Calculated properties

With PBEsol+SOC, we obtain for the (100) surface of Al4Np (Imma) (4.4 Å film) (remark: not the ground state) a calculated energy band gap of 0.00 eV.
Calculations on a neutral C interstitial in AuAg5Te8 (I-4) (28-atom cell) with HISS+SOC yield a calculated maximum bandgap in the neighbourhood of the Fermi energy of 0.573 eV and a calculated energy gap between occupied and unoccupied states of 0.573 eV.
With r2SCAN meta-GGA, we obtain for the (100) surface of In5Sr (Cmmm) (7.0 Å film) an E_surf of 0.50 J/m2.
Calculations on SrNi2Zn3 (P6/mmm) with HSE06 hybrid DFT yield a density of states within about 0.4 eV of the Fermi energy of 0.377 states/eV per atom, a modulus of rigidity (Hill average) of 34.45 GPa, a Hill Young's modulus EH of 90.11 GPa, an elastic stiffness coefficient c11 of 110.8 GPa, an elastic stiffness coefficient c12 of 42.30 GPa and an elastic stiffness coefficient c13 of 70.15 GPa.